Calculated properties

At the PBEsol level, Sn₂Cd₂SiO₈ in C2/m shows a formation enthalpy of -1.63 eV atom⁻¹.

At the r2SCAN+rVV10 level, Re₂Ta₂S₃Te₅ in P3m1 (remark: doubtful) shows a formation enthalpy of -0.31 eV atom⁻¹.